DFT results

## cinnabar-type HgO
PBEsol+D3 results
average electron effective mass: 1.80 m_e

## Sr₂ScAuO₆ in Fm3̄m, at a pressure of 9 GPa
SCAN results
remark: doubtful
average electron effective mass: 0.50 m_e

## C2H5N11O2 in P-1, at 4.5 GPa
r²SCAN+D3(BJ) results
remark: doubtful
average electron effective mass: 6.32 m_e

## Zn₄S₂SeTe in P3m1, under uniaxial strain of +2% in the [0001] direction
GLLB-SC results
average electron effective mass: 0.15 m_e